First-principles data

At the HSE06 level, a neutral selenium self-interstitial in trigonal WMo3SSe7 (P3m1, No. 156) (36-atom supercell, referenced to the pure elements) (remark: doubtful: it includes the strain energy of another functional's geometry) shows a formation energy of 2.27 eV. According to PBEsol, a neutral Al vacancy (site 3 of 3) in CaCu6Al6 (C2/m) (26-atom cell, from the pure elements) has a formation energy of 1.98 eV. At the PBEsol level, a neutral nitrogen monovacancy (next to 2 Al and 2 Ga) in tetragonal GaAl3N4 (gallium aluminum nitride) (P-4m2, No. 115) (32-atom supercell, referenced to the pure elements) shows a formation energy of 4.50 eV. At the HSE06 level, a neutral Cr vacancy in Mo2CrIr5 (Amm2) (32-atom cell, from the pure elements) (remark: doubtful: it includes the strain energy of another functional's geometry) shows a formation energy of 1.57 eV. According to r2SCAN, a neutral gallium antisite on the aluminum site in tetragonal Zr2Pd2Cu2GaAl (P-4m2, No. 115) (32-atom supercell, referenced to the pure elements) has a formation energy of 0.27 eV. At the r2SCAN level, a neutral gallium self-interstitial in tetragonal Hf-In-Ga compound Hf2In4Ga (P4/mbm, No. 127) (28-atom supercell, referenced to the pure elements) shows a formation energy of 0.66 eV. At the PET-OMat-S (machine-learned potential) level, a neutral hafnium monovacancy (site 2 of 3) in rhombohedral Hf6NbC7 (hafnium niobium carbide) (R-3m, No. 166) (42-atom supercell, referenced to the pure elements) shows a formation energy of 8.87 eV. At the HSE06 level, a neutral platinum monovacancy in tetragonal Pt-Pd-Au compound Pt2PdAu9 (P4/mmm, No. 123) (24-atom supercell, referenced to the pure elements) (remark: doubtful: it includes the strain energy of another functional's geometry) shows a formation energy of 0.39 eV. At the r2SCAN level, a neutral Cl vacancy in CaTlSbCl6 (P312) (27-atom cell, from the pure elements) shows a formation energy of 2.89 eV. According to PBEsol, a neutral indium monovacancy in hexagonal Mg-Zn-In compound Mg6ZnIn2 (P-62m, No. 189) (27-atom supercell, referenced to the pure elements) (remark: doubtful) has a formation energy of 1.13 eV. At the rVV10 level, a neutral niobium monovacancy (site 1 of 2) in orthorhombic TaNb2MoS8 (tantalum niobium molybdenum sulfide) (Pmm2, No. 25) (24-atom supercell, referenced to the pure elements) shows a formation energy of 5.21 eV. At the r2SCAN+D3(BJ)-ATM level, a neutral Ga vacancy (site 6 of 6) in Ga6AlAs4Sb3 (P1) (28-atom cell, from the pure elements) shows a formation energy of 2.88 eV. At the r2SCAN+D3(BJ)-ATM level, a neutral palladium monovacancy (site 4 of 4) in tetragonal Y-Ti-Pd compound Y2TiPd9 (P4/mmm, No. 123) (24-atom supercell, referenced to the pure elements) shows a formation energy of 1.91 eV. At the HSE06 level, a neutral oxygen monovacancy (site 2 of 2) in tetragonal MgMnSe2O8 (I-4m2, No. 119) (36-atom supercell, referenced to the pure elements) (remark: doubtful: it includes the strain energy of another functional's geometry) shows a formation energy of 0.66 eV. At the r2SCAN+SOC level, a neutral Pt vacancy (13-fold site) in Ba3Pt7B2 (C2/m) (36-atom cell, from the pure elements) (remark: doubtful: it includes the strain energy of another functional's geometry) shows a formation energy of 1.83 eV. According to HSE06, a neutral carbon interstitial in tetragonal Sc-Mo-Al compound ScMo2Al4 (I4/mmm, No. 139) (28-atom supercell, referenced to the pure elements) (remark: doubtful: it includes the strain energy of another functional's geometry) has a formation energy of 1.50 eV. According to r2SCAN, a neutral rhodium antisite on the titanium site in rhombohedral Mg-Ti-Rh compound Mg3TiRh4 (R-3m, No. 166) (32-atom supercell, referenced to the pure elements) has a formation energy of 3.20 eV. According to SCAN, a neutral Hg-on-Cd antisite (site 4 of 4) in MgCd4Hg3S8 (P3m1) (48-atom cell, from the pure elements) (remark: doubtful: it includes the strain energy of another functional's geometry) has a formation energy of 1.24 eV. At the LDA level, a neutral indium monovacancy (site 2 of 2) in rhombohedral InAlSb2 (indium aluminum antimonide) (R3m, No. 160) (32-atom supercell, referenced to the pure elements) (remark: doubtful: it includes the strain energy of another functional's geometry) shows a formation energy of 2.33 eV. At the HSE06 level, a neutral hydrogen monovacancy (site 2 of 2) in tetragonal Cs2PdH4 (cesium palladium hydride) (P42/mnm, No. 136) (28-atom supercell, referenced to the pure elements) shows a formation energy of 1.15 eV. According to r2SCAN+D3(BJ), a neutral Zn vacancy (site 2 of 6) in CdZn3O4 (Pm) (32-atom cell, from the pure elements) (remark: doubtful: it includes the strain energy of another functional's geometry) has a formation energy of 6.01 eV. At the PET-OMat-S (machine-learned potential) level, a neutral platinum monovacancy (next to 6 Pt, 1 Sc and 7 Y) in monoclinic Y-Sc-Pt compound Y5ScPt6 (C2/m, No. 12) (24-atom supercell, referenced to the pure elements) shows a formation energy of 2.06 eV. According to optB88-vdW, a neutral Ga vacancy in GaAl5As2Sb4 (P3m1) (48-atom cell, from the pure elements) (remark: doubtful: it includes the strain energy of another functional's geometry) has a formation energy of 1.54 eV. At the PET-MAD-S 1.6 (machine-learned potential) level, a neutral antimony monovacancy in a sheet of InSbSe3 (35-atom supercell, referenced to the pure elements) shows a formation energy of 1.68 eV. At the HSE06 level, a neutral rhodium monovacancy in tetragonal MgRh4Ge6 (magnesium rhodium germanide) (I-42m, No. 121) (33-atom supercell, referenced to the pure elements) (remark: doubtful: it includes the strain energy of another functional's geometry) shows a formation energy of 3.33 eV. At the PBEsol level, a neutral iridium monovacancy in tetragonal BaIr2BP (I4mm, No. 107) (25-atom supercell, referenced to the pure elements) shows a formation energy of 2.37 eV. According to HSE06, a neutral Se-on-Al antisite in CrAlSe3 (Cmc21) (30-atom cell, from the pure elements) (remark: doubtful: it includes the strain energy of another functional's geometry) has a formation energy of 4.18 eV. At the SOGGA11 level, a neutral yttrium monovacancy in cubic Y-Ru-Zn compound YRuZn4 (F-43m, No. 216) (24-atom supercell, referenced to the pure elements) shows a formation energy of 4.01 eV. According to PBEsol, a neutral magnesium monovacancy (site 2 of 3) in tetragonal Sr-Mg-Al compound SrMg6Al2 (P4/mmm, No. 123) (72-atom supercell, referenced to the pure elements) has a formation energy of 0.88 eV. According to LDA, a neutral Sb vacancy (next to 1 Al and 3 In) in In6AlAs4Sb3 (R3m) (42-atom cell, from the pure elements) (remark: doubtful: it includes the strain energy of another functional's geometry) has a formation energy of 2.39 eV. According to SCAN, a neutral Mg vacancy in MgZnO2 (I-42d) (under +0.75% of biaxial strain in the (001) plane, 32-atom cell, from the pure elements) (remark: doubtful: it includes the strain energy of another functional's geometry) has a formation energy of 8.57 eV. At the LDA level, a neutral gallium monovacancy (site 2 of 3) in orthorhombic InGa3AsSb3 (Pmm2, No. 25) (32-atom supercell, referenced to the pure elements) (remark: doubtful: it includes the strain energy of another functional's geometry) shows a formation energy of 2.09 eV.